PBE0-D3(BJ)/SMD//B3LYP-D4 gives the oxidative attack of H₂O₂ on the Ga–As bond of the Ga(OH)₂(H₂O)–AsH₂ cluster model of GaAs in water (2 additional explicit water molecules, 1 M etchant, stepwise oxidation) (remark: this method missed its lab check; the change with temperature is unreliable; B3LYP-D4 and ωB97M-V disagree, so the saddle may be misplaced; the metal has fewer neighbors than in many solids, so may react far more easily than its film; the metal may hold too few waters; ωB97M-V's barriers on metals are below measured ones) a log10 of the per-bond transition state theory rate in s⁻¹ at 80 °C in 1 M etchant of -0.5.

r2SCAN-D4/SMD//B3LYP-D4 predicts that the aqueous oxidation of the Si-Ge bond of SiH2(OH)-Ge(GeH3)3 (a cluster model of SiGe) by HO2⁻ (3 further explicit waters, etchant at 1 mol/L, multistep oxidation) (remark: this method missed its lab check; the change with temperature is unreliable; ωB97M-V's barriers for Ge and SiGe are far above those from measured etch rates) has a log10 of the per-bond transition state theory rate in s⁻¹ at 80 °C in 1 M etchant of 8.0.

PBE0-D3(BJ)/SMD//B3LYP-D4 gives the aqueous cleavage of the Ge-Si bond of Ge(OSiH3)3-SiH3 (a cluster model of SiGe under its native oxide) by F⁻ (associative attack at 1 molar etchant, with 3 more water molecules included explicitly) (remark: this method missed its lab check; the change with temperature is unreliable; B3LYP-D4 and ωB97M-V disagree, so the saddle may be misplaced; ωB97M-V's barriers for Ge and SiGe are far above those from measured etch rates) a log10 of the per-bond transition state theory rate in s⁻¹ at 80 °C in 1 M etchant of -13.4.

r2SCAN-D4/SMD//B3LYP-D4 gives the aqueous cleavage of the B-O bond of B(OH)2-OPO(OH)2 (a cluster model of borophosphosilicate glass) by HF with H3O⁺ (extra explicit H2O: 3, etchant: 1 mol/L, preassociated, mechanism: associative) (remark: this method missed its lab check; the change with temperature is unreliable) a log10 of the pseudo-first-order Eyring rate constant per bond in s⁻¹ at 80 °C and 1 mol/L preassociated etchant of 7.0.

r2SCAN-D4/SMD//B3LYP-D4 gives the aqueous Si(OH)F₂-OSiH₃ + H₂F₃⁻ reaction (Si–O cleavage, SiO₂ cluster model) (associative attack at 1 molar etchant, with 3 more water molecules included explicitly) (remark: this method missed its lab check; the change with temperature is unreliable) a log10 of the per-bond transition state theory rate in s⁻¹ at 80 °C in 1 M etchant of 8.8.

PBE0-D3(BJ)/SMD//B3LYP-D4 predicts that the rupture of the Si–N linkage of SiF₃-N(SiH₃)₂, a molecular model of silicon nitride, by HF together with acetic acid in aqueous medium (extra explicit H2O: 3, etchant: 1 mol/L, preassociated, mechanism: associative) (remark: this method missed its lab check; the change with temperature is unreliable; ωB97M-V's Si-N barriers are far below those from measured etch rates) has a log10 of the pseudo-first-order Eyring rate constant per bond in s⁻¹ at 80 °C and 1 mol/L preassociated etchant of 6.3.

r2SCAN-D4/SMD//B3LYP-D4 gives the aqueous cleavage of the Si-O bond of Si((CH2)3NH2)(OH)2-OSiH3 (a cluster model of a low-k film or a silane's monolayer) by water (microsolvated by 3 additional waters, in pure water, associative channel) (remark: this method missed its lab check; the change with temperature is unreliable) a log10 of the reaction rate per bond in 1/s from the Eyring equation for pure water at 80 °C of 1.9 and a log10 of the reaction rate per bond in 1/s from the Eyring equation for pure water at 160 °C of 2.3.

r2SCAN-D4/SMD//B3LYP-D4 gives the aqueous cleavage of the Si-N bond of Si(NH2)3-NH2 (a cluster model of silicon nitride) by HF with acetic acid (3 further explicit waters, etchant at 1 mol/L, its parts already together, associative path) (remark: this method missed its lab check; the change with temperature is unreliable; ωB97M-V's Si-N barriers are far below those from measured etch rates) a log10 of the pseudo-first-order Eyring rate constant per bond in s⁻¹ at 80 °C and 1 mol/L preassociated etchant of 7.2.

LC-ωPBE-D3(BJ)/SMD//B3LYP-D4 gives the aqueous reaction between the OH⁻ anion and Si(OH)₃-CH₂SiH₃ (a cluster analogue of SiC or SiCO) that breaks the Si–C linkage (1 further explicit water, etchant at 1 mol/L, associative path) (remark: this method missed its lab check; the change with temperature is unreliable; with so few waters the separated reactants lie too high, so the etchant seems too reactive) a log10 of the per-bond transition state theory rate in s⁻¹ at 80 °C in 1 M etchant of -1.7.

ωB97M-V/C-PCM//B3LYP-D4 gives wet-chemical scission of the hafnium silicate model compound HfF₃–OSi(OH)₃ at its Hf–O bond by aqueous H₂O₂ along a pathway that conserves the O–O bond (3 extra explicit H2O, [etchant] = 1 M, incoming ligand coordinates to the metal first) (remark: this method missed its lab check; the change with temperature is unreliable; the metal has fewer neighbors than in many solids, so may react far more easily than its film; the metal may hold too few waters; ωB97M-V's barriers on metals are below measured ones; forms with a further bridge, which can be much lower, were left out) a log10 of the per-bond transition state theory rate in s⁻¹ at 80 °C in 1 M etchant of 1.8.

PBE0-D3(BJ)/SMD//B3LYP-D4 predicts that the aqueous cleavage of the Si-N bond of Si(OH)2-NH in the ring Si(OH)2NH(SiH2NH) (a cluster model of silicon nitride) by water (microsolvated by 3 additional waters, in pure water, associative channel) (remark: this method missed its lab check; the change with temperature is unreliable; ωB97M-V's Si-N barriers are far below those from measured etch rates) has a log10 of the reaction rate per bond in 1/s from the Eyring equation for pure water at 80 °C of 5.0 and a log10 of the reaction rate per bond in 1/s from the Eyring equation for pure water at 160 °C of 4.8.

r2SCAN-D4/SMD//B3LYP-D4 predicts that Ge–Si bond oxidation by peracetic acid in water (Ge(OH)₂F–SiH₃ cluster model of SiGe) (3 additional explicit water molecules, 1 M etchant, stepwise oxidation) (remark: this method missed its lab check; the change with temperature is unreliable; a lower path may exist; ωB97M-V's barriers for Ge and SiGe are far above those from measured etch rates) has a log10 of the per-bond transition state theory rate in s⁻¹ at 80 °C in 1 M etchant of 1.6.

ωB97M-V/C-PCM//B3LYP-D4 gives hydrolytic Si–O scission aided by NH₃(aq) in the Si(CH₃)₃-OSiH₃ cluster representing a low-k SiCOH dielectric (3 more waters included explicitly, 1 mol dm⁻³ etchant, proceeds directly with no adduct) (remark: this method missed its lab check; the change with temperature is unreliable) a log10 of the per-bond transition state theory rate in s⁻¹ at 80 °C in 1 M etchant of -3.9.

r2SCAN-D4/SMD//B3LYP-D4 predicts that the aqueous Si(SiH₃)₂(OH)-GeH₃ + OH⁻ reaction (Si–Ge cleavage, SiGe cluster model) (3 more waters included explicitly, 1 mol dm⁻³ etchant, proceeds directly with no adduct) (remark: this method missed its lab check; the change with temperature is unreliable; ωB97M-V's barriers for Ge and SiGe are far above those from measured etch rates) has a log10 of the per-bond transition state theory rate in s⁻¹ at 80 °C in 1 M etchant of 3.7.

ωB97M-V/C-PCM//B3LYP-D4 gives neutral aqueous hydrolysis of ScF₂(H₂O)–OSc(OH)₂(H₂O) (a cluster mimicking Sc₂O₃) at the Sc–O bond (extra explicit H2O: 3, medium: pure water, reaction: hydrolysis) (remark: this method missed its lab check; the change with temperature is unreliable; the metal has fewer neighbors than in many solids, so may react far more easily than its film; the metal may hold too few waters; ωB97M-V's barriers on metals are below measured ones; forms with a further bridge, which can be much lower, were left out) a log10 of the reaction rate per bond in 1/s from the Eyring equation for pure water at 80 °C of 3.8 and a log10 of the reaction rate per bond in 1/s from the Eyring equation for pure water at 160 °C of 5.3.

r2SCAN-D4/SMD//B3LYP-D4 gives the aqueous SiH₂(OH)-Ge(SiH₃)₃ + HF₂⁻ reaction (Si–Ge cleavage, SiGe cluster model) (associative attack at 1 molar etchant, with 3 more water molecules included explicitly) (remark: this method missed its lab check; the change with temperature is unreliable; rough, as its top isn't a saddle; ωB97M-V's barriers for Ge and SiGe are far above those from measured etch rates) a log10 of the per-bond transition state theory rate in s⁻¹ at 80 °C in 1 M etchant of 1.9.

r2SCAN-D4/SMD//B3LYP-D4 gives Si-O bond breaking by aqueous N(CH₃)₄⁺ OH⁻ etchant in the Si(CH₃)₃-OSiH₃ cluster model of low-k carbon-doped oxide (extra explicit H2O: 3, etchant: 1 mol/L, preassociated, mechanism: associative) (remark: this method missed its lab check; the change with temperature is unreliable) a log10 of the pseudo-first-order Eyring rate constant per bond in s⁻¹ at 80 °C and 1 mol/L preassociated etchant of 0.7.

PBE0-D3(BJ)/SMD//B3LYP-D4 predicts that Ge–Si bond oxidation by peracetic acid in water (GeH(SiH₃)(OH)–SiH₃ cluster model of SiGe) (3 additional explicit water molecules, 1 M etchant, stepwise oxidation) (remark: this method missed its lab check; the change with temperature is unreliable; ωB97M-V's barriers for Ge and SiGe are far above those from measured etch rates) has a log10 of the per-bond transition state theory rate in s⁻¹ at 80 °C in 1 M etchant of 0.5.

r2SCAN-D4/SMD//B3LYP-D4 gives the aqueous cleavage of the Si-N bond of SiF2-NH in the ring SiF2NH(SiH2NH)2 (a cluster model of silicon nitride) by F⁻ (associative attack at 1 molar etchant, with 3 more water molecules included explicitly) (remark: this method missed its lab check; the change with temperature is unreliable; ωB97M-V's Si-N barriers are far below those from measured etch rates) a log10 of the per-bond transition state theory rate in s⁻¹ at 80 °C in 1 M etchant of 0.6.

PBE0-D3(BJ)/SMD//B3LYP-D4 gives aqueous Al-N scission with NH₃ as the etching species (Al(OH)₂(H₂O)-NHAl(OH)₂(H₂O) cluster for AlN) (3 extra explicit H2O, [etchant] = 1 M, incoming ligand coordinates to the metal first) (remark: this method missed its lab check; the change with temperature is unreliable; the metal has fewer neighbors than in many solids, so may react far more easily than its film; the metal may hold too few waters; ωB97M-V's barriers on metals are below measured ones; forms with a further bridge, which can be much lower, were left out) a log10 of the per-bond transition state theory rate in s⁻¹ at 80 °C in 1 M etchant of 2.6.

ωB97M-V/C-PCM//B3LYP-D4 predicts that the aqueous cleavage of the Ti-N bond of Ti(NH2)3-NHTi(NH2)3 (a cluster model of a nitrogen-rich nitride of Ti) by OH⁻ (microsolvated by 3 additional H2O, c(etchant) = 1 mol/L, bond hydrolysis) (remark: this method missed its lab check; the change with temperature is unreliable; the metal has fewer neighbors than in many solids, so may react far more easily than its film; the metal may hold too few waters; ωB97M-V's barriers on metals are below measured ones; forms with a further bridge, which can be much lower, were left out) has a log10 of the per-bond transition state theory rate in s⁻¹ at 80 °C in 1 M etchant of 7.8.

LC-ωPBE-D3(BJ)/SMD//B3LYP-D4 predicts that the aqueous cleavage of the Si-Si bond of Si(SiH3)2(OH)-SiH3 (a cluster model of silicon) by HF (6 further explicit waters, etchant at 1 mol/L, associative path) (remark: this method missed its lab check; the change with temperature is unreliable) has a log10 of the per-bond transition state theory rate in s⁻¹ at 80 °C in 1 M etchant of -5.8.

LC-ωPBE-D3(BJ)/SMD//B3LYP-D4 gives the aqueous cleavage of the Si-O bond of Si(OH)2-O in the ring Si(OH)2O(Si(OH)2O) (a cluster model of strained SiO2) by F⁻ (3 further explicit waters, etchant at 1 mol/L, associative path) (remark: this method missed its lab check; the change with temperature is unreliable) a log10 of the per-bond transition state theory rate in s⁻¹ at 80 °C in 1 M etchant of 7.0.

r2SCAN-D4/SMD//B3LYP-D4 predicts that the Ge-Ge bond-breaking attack of OH⁻(aq) on the Ge(GeH₃)₂(OH)-GeH₃ cluster model of germanium (associative attack at 1 molar etchant, with 3 more water molecules included explicitly) (remark: this method missed its lab check; the change with temperature is unreliable; ωB97M-V's barriers for Ge and SiGe are far above those from measured etch rates) has a log10 of the per-bond transition state theory rate in s⁻¹ at 80 °C in 1 M etchant of 1.1.

LC-ωPBE-D3(BJ)/SMD//B3LYP-D4 gives the aqueous-phase H₂O₂ oxidation of the SiH₂(OH)-SiH₃ cluster model of Si at its Si-Si bond (3 additional explicit water molecules, 1 M etchant, stepwise oxidation) (remark: this method missed its lab check; the change with temperature is unreliable) a log10 of the per-bond transition state theory rate in s⁻¹ at 80 °C in 1 M etchant of -4.8.

r2SCAN-D4/SMD//B3LYP-D4 predicts that neutral aqueous hydrolysis of GeH(SiH₃)₂–SiH₃ (a cluster mimicking SiGe) at the Ge–Si bond (extra explicit H2O: 3, medium: pure water, mechanism: direct with no adduct) (remark: this method missed its lab check; the change with temperature is unreliable; ωB97M-V's barriers for Ge and SiGe are far above those from measured etch rates) has a log10 of the reaction rate per bond in 1/s from the Eyring equation for pure water at 80 °C of -16.6 and a log10 of the reaction rate per bond in 1/s from the Eyring equation for pure water at 160 °C of -12.5.

PBE0-D3(BJ)/SMD//B3LYP-D4 predicts that the aqueous SiH(SiH₃)₂–F + H2O reaction (Si–F cleavage, cluster model of Si following a halogen etch) (microsolvated by 3 additional waters, in pure water, associative channel) (remark: this method missed its lab check; the change with temperature is unreliable) has a log10 of the reaction rate per bond in 1/s from the Eyring equation for pure water at 80 °C of 2.0 and a log10 of the reaction rate per bond in 1/s from the Eyring equation for pure water at 160 °C of 2.4.

PBE0-D3(BJ)/SMD//B3LYP-D4 predicts that the aqueous GeH(GeH₃)₂-SiH₃ + HF₂⁻ reaction (Ge–Si cleavage, SiGe cluster model) (3 more waters included explicitly, 1 mol dm⁻³ etchant, proceeds directly with no adduct) (remark: this method missed its lab check; the change with temperature is unreliable; ωB97M-V's barriers for Ge and SiGe are far above those from measured etch rates) has a log10 of the per-bond transition state theory rate in s⁻¹ at 80 °C in 1 M etchant of -15.7.

r2SCAN-D4/SMD//B3LYP-D4 gives the aqueous cleavage of the Si-O bond of Si(OH)-O at a corner of the cage Si4O6, whose other corners bear H (a cluster model of SiO2) by F⁻ (3 further explicit waters, etchant at 1 mol/L, associative path) (remark: this method missed its lab check; the change with temperature is unreliable) a log10 of the per-bond transition state theory rate in s⁻¹ at 80 °C in 1 M etchant of 7.0.

ωB97M-V/C-PCM//B3LYP-D4 predicts that aqueous-phase Ge–H bond breaking by F⁻ attack on a GeH(GeH₃)₂–H cluster representing germanium (2 more waters included explicitly, 1 mol dm⁻³ etchant, proceeds directly with no adduct) (remark: this method missed its lab check; the change with temperature is unreliable; ωB97M-V's barriers for Ge and SiGe are far above those from measured etch rates) has a log10 of the per-bond transition state theory rate in s⁻¹ at 80 °C in 1 M etchant of -13.5.

LC-ωPBE-D3(BJ)/SMD//B3LYP-D4 gives the aqueous oxidation of the Si-C bond of SiF3-CH3 (a cluster model of a low-k organosilicate) by peracetic acid (3 additional explicit water molecules, 1 M etchant, stepwise oxidation) (remark: this method missed its lab check; the change with temperature is unreliable) a log10 of the per-bond transition state theory rate in s⁻¹ at 80 °C in 1 M etchant of -12.2.

ωB97M-V/C-PCM//B3LYP-D4 gives hydrolytic cleavage of the silicon–oxygen bond of the SiO₂ model compound Si(OSiH₃)(OH)F-OSiH₃ by H₃O⁺ in aqueous acid (associative attack at 1 molar etchant, with 3 more water molecules included explicitly) (remark: this method missed its lab check; the change with temperature is unreliable; probably too high, as the hydronium must stay beside the bond) a log10 of the per-bond transition state theory rate in s⁻¹ at 80 °C in 1 M etchant of -2.7 and a log10 of the per-bond transition state theory rate in s⁻¹ at 160 °C in 1 M etchant of -2.0.